Simulation summary

Cs2LiAlCl6 (space group Fm-3m, cubic) / r2SCAN, of the electrons alone, at long wavelengths / birefringence Δn 0.000 / refractive index (RI) 1.709
calcium metaniobate (space group P-3, trigonal) / HSE06, of the electrons alone, at long wavelengths / birefringence Δn 0.353 / refractive index (RI) 1.968 [measured: CaNb2O6 (fersmite, Pbcn): refractive index = 2.07 (single crystal, least principal value)]
TlScTe2 (space group R-3m, rhombohedral) / r2SCAN, of the electrons alone, at long wavelengths / birefringence Δn 0.116 / refractive index (RI) 3.323
magnesium oxalate (space group P21/c, monoclinic) / r2SCAN, of the electrons alone, at long wavelengths / birefringence Δn 0.143 / refractive index (RI) 1.665
LuTiO3I (space group C2/m, monoclinic) / r2SCAN, of the electrons alone, at long wavelengths / birefringence Δn 0.167 / refractive index (RI) 2.106
Li3LuF6 (space group C2/m, monoclinic) / r2SCAN, of the electrons alone, at long wavelengths / birefringence Δn 0.051 / refractive index (RI) 1.451
cesium silver bismuth chloride (space group P-3m1, trigonal) / r2SCAN, of the electrons alone / birefringence Δn 0.065 / refractive index (RI) 1.805
NaLiF2 (space group P-4m2, tetragonal) / r2SCAN, of the electrons alone, at long wavelengths / birefringence Δn 0.000 / refractive index (RI) 1.323